DFT results

We ran HSE06 on YLaCs$_2$O$_4$ [#10] and found that its mean distance from the Cs site to its 6 nearest neighbours is 3.110 Å.